Computed values

Task: estimate the r2SCAN meta-GGA result for a-Zn0.62Ga0.26In0.06Si0.06O1.22 (remark: a learned potential made the glass).
Answer: static dielectric constant 12.3

Task: estimate the r2SCAN meta-GGA result for amorphous Si50La34Mg16 oxide (remark: a learned potential made the glass).
Answer: static dielectric constant 12.2

Q: What does r2SCAN meta-GGA give for a-Ge0.49Se0.3S0.21 (remark: a learned potential made the glass)?
A: The static dielectric constant is 18.9.

Task: estimate the r2SCAN meta-GGA result for a-Sn0.7Al0.16W0.14O2.06 (remark: a learned potential made the glass).
Answer: static dielectric constant 14.4